Simulation summary

Pb$_7$SnS$_6$Se$_2$ in #10
functional: hybrid DFT (HSE06)
smallest first-neighbour distance of lead: 2.957 Å
first-shell Pb bond distance (max.): 3.043 Å

Ti2NbRuN4 in P-6m2
functional: DFT (PBEsol)
average volume per atom: 9.9 A^3/atom